First-principles data

Calculations on C₁₂H₂₄Al₂F₁₂N₂₄Zn₃ [R3̄] with r²SCAN+rVV10 shifted to the HSE06 gap yield a refractive index at long wavelengths of 1.59, an electronic permittivity of 2.54, a refractive index at 589 nm of 1.61, a birefringence at long wavelengths of 0.103, a birefringence at 589 nm of 0.108 and a Abbe number of 43. Calculations on Ca₂Zn₄GaSi₃ [P4̄m2] with r²SCAN yield a mean Bader charge (Ca) of 1.40 e, a mean Bader charge (Zn) of -0.07 e, a mean Bader charge (Ga) of -0.18 e and a mean Bader charge (Si) of -0.77 e.